First-principles data

## ScV2Ge in I41/amd
r²SCAN results
magnetic moment: 0.0 μB per atom

## GeSi3 in P-6m2
r²SCAN results
magnetic moment: 0.0 μB per atom